First-principles data

KZnSbS$_3$ in P2$_1$/m; r²SCAN+rVV10; calculated minimum vertical band gap in the presence of SOC 2.15 eV
Tl$_9$YTe$_6$ in I4/m; r²SCAN+rVV10; calculated minimum vertical band gap in the presence of SOC 0.74 eV
Cs$_2$Sr$_3$I$_8$ in C2/m; r²SCAN+rVV10; calculated minimum vertical band gap in the presence of SOC 4.30 eV
Na$_2$TlInCl$_6$ in R3; r²SCAN+rVV10; calculated minimum vertical band gap in the presence of SOC 3.74 eV